With rVV10, we obtain for monoclinic C$_{5}$Cl$_{3}$BrOS (No. 14) a mean electron effective mass of 3.83 m_e.

With GGA-PBEsol, we obtain for monoclinic Cu$_{2}$HgHfS$_{3}$Se (No. 8) a mean electron effective mass of 0.47 m_e.

Calculations on Cs2CuAuCl2Br4 (I4/mmm) (-2% uniaxial strain along [100]) with r²SCAN yield a mean electron effective mass of 0.26 m_e.

With r²SCAN+D3(BJ), we obtain for triclinic PBr$_{2}$ (No. 2) a mean electron effective mass of 1.07 m_e.

With TASK, we obtain for orthorhombic Mg$_{2}$VO$_{3}$ (No. 71) (remark: doubtful) a mean electron effective mass of 1.63 m_e.

Calculations on monoclinic C$_{10}$H$_{6}$O$_{6}$ (No. 15) with SOGGA11 yield a mean electron effective mass of 4.26 m_e.

With DFT-LDA, we obtain for rhombohedral RbZnSeH (No. 166) a mean electron effective mass of 0.18 m_e.

Calculations on Ag2AlGaTe4 (I-4) with GGA-PBEsol yield a mean electron effective mass of 0.07 m_e.

With DFT-LDA, we obtain for trigonal ordered Mg$_{0.5}$Cd$_{0.5}$S$_{0.25}$Se$_{0.75}$ (No. 156) a mean electron effective mass of 0.14 m_e.

Calculations on hexagonal CsSrCO$_{3}$F (No. 187) (-1% biaxial strain parallel to (11-20)) with GGA-PBEsol yield a mean electron effective mass of 0.51 m_e.

With r²SCAN, we obtain for monoclinic ZnTa$_{2}$O$_{6}$ (zinc tantalate) (No. 5) (+2.4% (001) biaxial strain, out-of-plane dimension fixed) a mean electron effective mass of 1.17 m_e.

Calculations on triclinic Mg$_{2}$MnAs$_{2}$O$_{8}$ (No. 2) with GGA-PBEsol (remark: doubtful) yield a mean electron effective mass of 0.45 m_e.

With r²SCAN+D3(BJ)-ATM, we obtain for monoclinic C$_{2}$N$_{4}$O$_{4}$S$_{3}$ (No. 15) a mean electron effective mass of 3.08 m_e.

With r²SCAN+rVV10, we obtain for C4H3RuO4P (Cc) (remark: doubtful) a mean electron effective mass of 4.23 m_e.

Calculations on rhombohedral BeMg$_{4}$S$_{5}$ (No. 160) with r²SCAN yield a mean electron effective mass of 0.43 m_e.

With GGA-PBEsol, we obtain for Sc2GeSe4 (P-1) (remark: doubtful: the gap is so narrow that the bands may be inverted) a mean electron effective mass of 0.53 m_e.